Calculated properties

compound  space group  system  method  remark  emission bandwidth at 0 K for electron capture by a center of charge +2 [eV]
α-Al2O3  R-3c, no. 167  Na at the Al position, μ_tot(q = +2) = 2 μB, μ_tot(q = +1) = 3 μB, q = +1 in a metastable atomic configuration  hybrid DFT (HSE06)  the spin is unsure; a lower electronic state was found; such values missed their lab check  1.54